Computed values

We ran DFT (r2SCAN) on a neutral missing Ge atom (v_Ge) in rhombohedral Hf2GeSb in R3m, no. 160 (simulation box of 28 atoms) and found that its average outward relaxation of the first-neighbor shell around the defect is -0.040 Å and its maximum host-atom displacement is 0.055 Å.